Computed values

S3Y2 in #11
functional: DFT-r2SCAN
heat of formation: -2.39 eV per atom

AgLa2Ru in #10
functional: DFT-r2SCAN
heat of formation: -0.25 eV per atom

MnNi3O16P4 in #6
functional: r2SCAN+U
heat of formation: -1.93 eV per atom

C5H6N4OS in C2/c
functional: r2SCAN+rVV10
heat of formation: -0.21 eV per atom